transition-state theory on HSE06-D3(BJ)//r2SCAN+rVV10 run on amorphous Si3N4 with 4.3×10¹⁴ cm⁻² NH2 and 4.3×10¹⁴ cm⁻² NH, reaction N-H* + MoO2Cl2 → N-MoO2Cl* + HCl at a full inhibitor layer of pinacolborane (bound by HBpin + H* → BC6H12O2* + H2; 1.7 per nm²), less one molecule per cell,, 1.16 nm² cell, gas at 10 Pa (remark: not checked against measurements; its edge-sharing tetrahedra may be unusually reactive; one patch of a glass that a learned potential made; the slab has a lower form; with estimated vibrations) finished: Arrhenius activation energy of the reaction from the adsorbed state (400 °C) = 1.30 eV, log10 of the rate constant of the reaction from the adsorbed state in s⁻¹ (400 °C) = 3.5, log10 of the reverse rate constant in s⁻¹ (400 °C) = 9.9, Arrhenius activation energy of desorption of the gaseous product (400 °C) = 0.51 eV, log10 of the rate constant of desorption of the gaseous product in s⁻¹ (400 °C) = 11.5, log10 of the reaction probability per collision (400 °C) = -1.1
HSE06-D3(BJ)//r2SCAN+rVV10 run on α-cristobalite SiO2(101) surface with 4.9 Si-H groups per nm², reaction Si-H* + aniline → Si-NHPh* + H2, 1.63 nm² cell (remark: r2SCAN+rVV10 missed its lab check on barriers) finished: activation barrier (from the adsorbed state) = 1.94 eV, transition-state energy (relative to the separated reactants) = 1.39 eV
hybrid DFT (HSE06) run on 4H-silicon carbide, B_C-O_C associate, 4H polytype, charge 0, spin 1/2, on the hexagonal site of C and the quasi-cubic site of C, about Cs symmetry, nucleus: C with 4 Si at 1.87 to 1.89 Å, 4.62 Å from the atom with the most spin finished: isotropic ¹³C hyperfine coupling a = 16.7 MHz, axial ¹³C hyperfine coupling b (A∥ = a + 2b) = 1.71 MHz, net spin on the atom (in its Voronoi cell) = 0.018 electrons, net s spin on the atom (in its PAW sphere) = 0.003 electrons, net p spin on the atom (in its PAW sphere) = 0.009 electrons
rev-vdW-DF2 run on AlF3 adsorbed on the Ru(0001) surface finished: zero-point energy change on adsorption = 0.02 eV, net Bader charge on the adsorbate = -0.11 e, work function change on adsorption (one adsorbate per 1.02 nm²) = 0.76 eV, highest harmonic wavenumber of the adsorbate = 826 cm-1
r2SCAN+rVV10//rev-vdW-DF2 run on the reaction IrH(PF3)2* → IrH(PF3)* + PF3* on Si-terminated IrSi(011) (axes b < a < c) (remark: the same calculation in rev-vdW-DF2 missed its lab check) finished: activation barrier from the adsorbed reactant = 1.74 eV
B2GP-PLYP-D3(BJ)//ωB97X-D3(BJ) run on reaction SnH3I(g) + e⁻ → SnH3⁺(g) + I(g) + 2e⁻ (remark: not checked against measurements) finished: thermochemical threshold energy at 0 K = 10.36 eV
r2SCAN + T-matrix and Boltzmann transport run on AlN (aluminum nitride), Ta_Al, charge +2, no free-carrier scattering, 1e20 defects/cm³ (remark: this method missed its lab check on dopants that give free carriers; the defect's scattering is probably a little low) finished: mean phonon-defect scattering rate from the force-constant change alone (2 THz) = 0.35 ns⁻¹, mean phonon-defect scattering rate from the force-constant change alone (3 THz) = 1.9 ns⁻¹, mean phonon-defect scattering rate from the force-constant change alone (4 THz) = 6.2 ns⁻¹, mean phonon-defect scattering rate from the force-constant change alone (6 THz) = 39 ns⁻¹, mean phonon-defect scattering rate from the force-constant change alone (8 THz) = 54 ns⁻¹, mean phonon-defect scattering rate from the force-constant change alone (12 THz) = 54 ns⁻¹
DFT-LDA run on Y-doped zinc-blende Al0.75Sc0.25N (4.17% of cations replaced), stress-free, one quasi-random Al34Sc12Y2N48 cell (remark: not checked against measurements) finished: lattice constant a = 4.492 Å